DFT results

crystal & space group & system & method & remark & result & observed \\
\hline
HgSn2MgTe4 & P2/m, #10 & - & SCAN & - & density of states within about 0.4 eV of the Fermi energy 0.303 states/eV per atom & - \\
rhombohedral Ni3Se2 & - & (10-10) surface, 8.6-Å-thick slab & MS1 & - & density of states within about 0.2 eV of the Fermi energy 0.546 states/eV per atom & - \\
LaYAuZn & P4mm & - & PET-MAD-S 1.6 (machine-learned potential) & - & bulk modulus 64 GPa & - \\
HfIrRhSn & I-4m2 & Ta substituting for Hf, 1 in 8 & PBEsol & - & ΔE_sub 1.4 eV & - \\
Cs2OsCl5Br & I4mm & - & PBEsol & without LO-TO splitting & maximum zone-center phonon frequency (no LO-TO splitting) 336 cm^-1 & - \\
YInV2O8 & I-4m2 & - & HISS & - & theoretical E_g 5.0 eV & - \\
Y5BSe4 & I4/m, #87 & neutral V_Y center (next to 2 B and 4 Se), 40-atom supercell, referenced to the pure elements & optB88-vdW & doubtful: it includes the strain energy of another functional's geometry & defect formation enthalpy ΔH_f 3.0 eV & - \\
AlZn2MgCa & I-4m2, #119 & - & SevenNet-l3i5 (machine-learned potential) & without LO-TO splitting & maximum zone-center phonon frequency (no LO-TO splitting) 236 cm^-1 & - \\
Sr3CaAl8 & P3m1 & Na substituting for Sr (next to 12 Al and 4 Sr), 1 in 9 & PBEsol & - & ΔE_sub 0.9 eV & - \\
NaCdSb & P4/nmm & Hg substituting for Cd, 1 in 8 & r2SCAN+SOC & - & ΔE_sub 0.4 eV & - \\
Ta2Zr & Fd-3m, #227 & neutral H_i center, 24-atom host supercell & PBEsol & - & density of states within about 0.4 eV of the Fermi energy 1.562 states/eV per atom & - \\
HgCu2GeSe2Te2 & C2, #5 & I_Te center, substitution level 1/8 & optB88-vdW & - & density of states within about 0.4 eV of the Fermi energy 0.168 states/eV per atom & - \\
SnZnAu2Sr & I-4m2, #119 & (100) surface, 8.8-Å-thick slab & r²SCAN & - & work function 3.8 eV & - \\
SnPt2Ca2 & Immm, #71 & (100) surface, 8.9-Å-thick slab & HSE06 & - & work function 3.7 eV & - \\
YPSe & P21/m, #11 & - & PBEsol & - & volume per atom 20 Å3/atom & - \\
Mo4WS5Se5 & Cm, #8 & 2D slab, 2-layer & EV93 & doubtful & valence band maximum below the vacuum level 5.0 eV & - \\
Li2PbGeSe4 & I-42m & (100) surface, 10.3 Å film & HSE06 & - & surface energy γ 0.3 J/m2 & - \\
SnGeS2Se2 & P21/m, #11 & 2D slab, 3-layer & EV93 & doubtful & m_e* 0.34 m0 & - \\
La5NS4 & C2/m & Gd substituting for La (site 2 of 3), 1 in 15 & PBEsol & - & ΔE_sub 0.0 eV & - \\
Ti2SnBaO6 & P4mm, #99 & N_O center (site 4 of 4), substitution level 1/24 & SevenNet-0 (machine-learned potential) & - & ΔE_sub 3.7 eV & - \\
Sn2Si7C & R3m, #160 & (11-20) surface, 3.8-Å-thick slab & PBEsol & - & theoretical E_g 0.0 eV & - \\
Zn4Mg2Se2S3Te & Cm, #8 & - & MACE-MPA-0 (machine-learned potential) & - & enthalpy of formation -0.9 eV/atom & - \\
Ag3PSe4 & Pmn21, #31 & (100) surface, 11.8-Å-thick slab & HSE06 & - & theoretical E_g 2.1 eV & - \\
Au6Pd2Cr & C2/m, #12 & (001) surface, 6.1-Å-thick slab & r²SCAN & not the ground state & work function 5.1 eV & - \\
Rh4SrP3 & P4/mmm, #123 & neutral V_Rh center, 32-atom host supercell & HSE06 & - & density of states within about 0.4 eV of the Fermi energy 0.311 states/eV per atom & - \\
Ta2CuO6 & Immm, #71 & Sn_Ta center, substitution level 1/8 & HISS & doubtful & theoretical maximum gap around the Fermi energy 2.436 eV & undoped Ta2CuO6 (phase not stated): band gap = 2.4 eV \\
AlRu2Ce2 & - & slab model of the (010) surface, approx. thickness 10 Å, Lu instead of the outermost Ce & HSE06 & doubtful: the cells may differ in a second way, such as a distortion that only some of them made, so their differences needn't come from the stated change & density of states within about 0.2 eV of the Fermi energy 0.525 states/eV per atom & - \\
ZnRh4Sc3 & R-3m, #166 & (10-10) surface, 6.4-Å-thick slab & PBEsol & - & theoretical E_g 0.0 eV & - \\
V2Ti4C3N3 & P3m1, #156 & neutral C_N center (site 3 of 3), 48-atom host supercell & HSEsol & - & density of states within about 0.4 eV of the Fermi energy 0.320 states/eV per atom & - \\
BiGaO3 & R-3 & (11-20) surface, 5.2 Å film & r²SCAN & - & surface energy γ 0.5 J/m2 & - \\
V2CS2 & R-3m, #166 & Bi_S center, substitution level 1/14 & optB88-vdW & doubtful: it includes the strain energy of another functional's geometry & ΔE_sub 1.7 eV & - \\
AgPdSc2 & Fm-3m, #225 & neutral Sc_Pd center, 32-atom host supercell & r²SCAN & - & mean outward displacement of first-shell atoms from the defect site 0.131 Å; maximum atomic displacement in the host lattice 0.170 Å & - \\